Simulation summary

DFT (PBEsol) predicts that Ba2ZnH6 (P-3m1) ((0001) in-plane biaxial strain of +2.4%) has a static permittivity of 17. DFT (PBEsol) gives LiNbO2 (R3m) a static permittivity of 15. DFT (PBEsol) predicts that SrCuH3 (Cmc21) (remark: doubtful) has a static permittivity of 13. DFT (PBEsol) gives BaBeSbH (P3m1) (constrained to the SrBeSbH lattice) a static permittivity of 14.